Calculated properties

1. H interstitial defect in the vicinity of the nitrided SiO<sub>2</sub>/4H-SiC{0001} polar-face interface, 0.3 Å into the amorphous SiO2 from interface 2, the C face, (000-1), of 4H-SiC against nitrided SiO2, bonded to 1 N at charge +1, bonded to 1 C at charge -1: TASK (remark: one site in one model; shallow levels aren't counted; includes a wider rearrangement of the stack; its rebonding leaves an atom further out short of a bond) q(E<sub>F</sub> = E<sub>VBM</sub>), 4H-SiC 1 e, stable defect charge in the n-type limit (E<sub>F</sub> = E<sub>CBM</sub>) of 4H-SiC -1 e